First-principles data

crystal & space group & case & theory & remark & result \\
\hline
NaNCO & R3m & - & PBEsol & - & reciprocal of the direction-averaged inverse hole effective mass 2.442 m0; stiffness matrix element C11 35.15 GPa; stiffness matrix element C12 13.13 GPa; stiffness matrix element C13 20.41 GPa; stiffness matrix element C33 90.83 GPa \\
MgZnSSe & Pmm2 & +2.4% biaxial strain in the (010) plane, other dimensions held & PBE & - & reciprocal of the direction-averaged inverse hole effective mass 0.400 m0; energy difference ΔE with respect to the unstrained lattice 9.783 meV atom⁻¹; direction-averaged in-plane stress σ$_{ip}$ (positive for tension) 2.817 GPa \\
zinc-blende AlP & F-43m & at 1.5 GPa & LDA & - & reciprocal of the direction-averaged inverse hole effective mass 0.350 m0 \\
cubic potassium bismuthide & - & at 0.5 GPa & PBEsol & doubtful & reciprocal of the direction-averaged inverse hole effective mass 0.192 m0 \\